- CuGaTe4Zn2 (Pmn21): DFT-r2SCAN net moment 0.00 μB/atom
- ordered Hg0.8Cd0.2Te0.2S0.8 (I-4): DFT-HSE06 calculated band gap 0.59 eV
- F6Li2V (R-3): DFT-HSE06 calculated band gap 2.69 eV
- MgAu2O4 (C2/c): DFT-r2SCAN net moment 0.00 μB/atom